Task: estimate the r²SCAN result for the C-C pair ($\mathrm{C_{N}}$–$\mathrm{C_{Si}}$) in β-Si$_3$N$_4$ (N site (3 × Si, 1.73–1.74 Å), q = -3).
Answer: Bader charge of N (one atom 2.9 Å from the defect's centre) -2.31 e, Bader charge of N (one atom 3.1 Å from the defect's centre) -2.31 e, Bader charge of Si (one atom 3.2 Å from the defect's centre) 3.08 e, Bader charge of Si (one atom 3.3 Å from the defect's centre) 3.07 e, Bader charge of N (one atom 3.3 Å from the defect's centre) -2.31 e and Bader charge of N (one atom 3.5 Å from the defect's centre) -2.32 e

Task: estimate the r2SCAN on r2SCAN+rVV10 geometries result for an N atom (in C6H18HfN3; bonded to 2 C and Hf, and to Ga of the surface; one of 2 alike) of the adsorbed product of the step Hf(NMe2)4 → Hf(NMe2)3* + NMe2* on clean (10$\bar{1}$0) surface of GaN (coverage 1.01 × 10¹⁴ cm⁻²) (remark: the product may have lower forms).
Answer: Bader charge of N (ground state) -1.27 e, Bader charge of N (with the core hole, counting its charge) -1.21 e, adsorbate's gain of Bader electrons with the core hole (which overstates the charge transfer) 0.28 and range of the initial-state N 1s shifts over the like atoms (highest less lowest) 0.08 eV

Q: What does r2SCAN on r2SCAN+rVV10 geometries give for an N atom (in a molecule with no bond to the surface; bonded to 2 C and Si; accepting an H bond from O; one of 2 alike) of intact adsorbed SiH(NMe2)3 on amorphous SiO2 with 4.1 OH per nm² (coverage 0.69 per nm²) (remark: one small patch, and a learned potential made the glass; the surface is metastable, as it has a lower form)?
A: The Bader charge of N (ground state) is -1.55 e, the Bader charge of N (with the core hole, counting its charge) is -1.34 e, the adsorbate's gain of Bader electrons with the core hole (which overstates the charge transfer) is 0.10 and the range of the initial-state N 1s shifts over the like atoms (highest less lowest) is 0.25 eV.

Q: What does r2SCAN on r2SCAN+rVV10 geometries give for a surface N atom (bonded to 3 Al, and to Al of the adsorbate; level with the adsorbate-free surface's top heavy atom) beside intact adsorbed AlMe2Cl on clean (10$\bar{1}$0) surface of AlN (coverage 1.08 × 10¹⁴ cm⁻²) (remark: at best metastable, as a reacted form is lower)?
A: The Bader charge of N (ground state) is -2.41 e and the Bader charge of N (with the core hole, counting its charge) is -1.78 e.

Q: What does r2SCAN on r2SCAN+rVV10 geometries give for an N atom (in NH3; bonded to 3 H, and to Ru of the surface) of reacted NH2 (turned into NH3 (with H from the slab, on Ru)) on H_fcc/Ru(0001) at θ_H = 1 (coverage 0.99 × 10¹⁴ cm⁻²) (remark: other products may be lower)?
A: The Bader charge of N (ground state) is -1.21 e, the Bader charge of N (with the core hole, counting its charge) is -1.32 e and the adsorbate's gain of Bader electrons with the core hole (which overstates the charge transfer) is 0.43.